r2SCAN+rVV10 predicts that Ga2SeS2 (I4_1md) has a density of 3.86 g/cm³, an energy above competing phases of 9 meV/atom and a cohesive energy of 3.75 eV/atom.
DFT (r2SCAN) predicts that WN (Fm-3m) (no spin) has a density of 16.16 g/cm³, a cohesive energy of 6.07 eV/atom and a states at Fermi level of 0.646 per eV per atom. Measurements on WN (phase not stated) find a density of 15940 kg/m³, or 15.94 g/cm³.
DFT (r2SCAN) predicts that rocksalt niobium carbide (NM calculation) has a density of 7.74 g/cm³, a cohesive energy of 7.65 eV/atom and a states at Fermi level of 0.35 per eV per atom. When NbC (NaCl type, Fm-3m) is measured, the cohesive energy is 8.25 eV per atom. When NbC (cubic, Fm-3m) is measured, the density is 7.82 g/cm³ (298 K).
DFT (r2SCAN) predicts that Co2Ir (Cm) has a density of 14.10 g/cm³, a cohesive energy of 5.47 eV/atom and a states at Fermi level of 0.78 per eV per atom.
r2SCAN+rVV10 predicts that Cd2In2S5 (R3m) has a density of 4.68 g/cm³, an energy above competing phases of 106 meV/atom and a cohesive energy of 3.30 eV/atom.
rev-vdW-DF2 gives beta-lead(II) oxide a density of 9.33 g/cm³ and an energy above competing phases of -188 meV/atom. When it is measured, the density is 9640 kg/m³ (yellow, 298 K).
r2SCAN+rVV10 predicts that In2SiTe6 (C2/c) has a density of 5.04 g/cm³, an energy above competing phases of 121 meV/atom and a cohesive energy of 2.96 eV/atom.
DFT (r2SCAN) gives AcAu2Cd4 (I4/mmm) a density of 11.28 g/cm³, an energy above competing phases of 190 meV/atom, a cohesive energy of 2.38 eV/atom and a states at Fermi level of 0.31 per eV per atom.